According to DFT-r2SCAN, hafnium molybdenum nitride (Hf3MoN4) [Pm-3m, #221] has an energy of formation of -1.48 eV per atom.
According to DFT-r2SCAN, intermetallic Sc4Fe3Ga16 [P4/mmm, #123] has a density of 6.48 g/cm³, an energy above competing phases of 20 meV/atom, a cohesive energy of 3.67 eV/atom and a states at Fermi level of 0.33 per eV per atom.
At the DFT-r2SCAN level, FeRh3 [P-6m2] shows a bulk modulus of 239 GPa.
According to r2SCAN+rVV10, CuC6N2H16Br4 [P-1] (remark: the magnetic order is undecided) has a net moment of 0.00 μB per atom.